Calculations on V 2p core-level photoemission in A15 V3As [Pm-3n, no. 223] (reference: vanadium, in space group 229) with r2SCAN yield a core-level binding energy referenced to the Fermi level of 512.25 eV, a core-level ΔE_b of 0.15 eV, a core-level shift in the initial-state approximation of 0.05 eV and a screening contribution to the core-level shift of 0.11 eV. With r²SCAN+U, we obtain for the O 1s core level of Ag2NiO2 [R-3m] a core-level binding energy referenced to the Fermi level of 527.97 eV. Calculations on Ta 4f7/2 core-level photoemission in C8 Ta1 Ti7 [Fm-3m, no. 225] with HSE06 yield a core-level binding energy referenced to the Fermi level of 22.91 eV. With r2SCAN, we obtain for Si 2p core-level photoemission in Co2 Fe1 Si1 [Fm-3m, no. 225] (reference: silicon, in space group 227) a core-level binding energy referenced to the Fermi level of 99.80 eV, a core-level ΔE_b of 1.01 eV, a core-level shift in the initial-state approximation of 1.20 eV and a screening contribution to the core-level shift of -0.19 eV.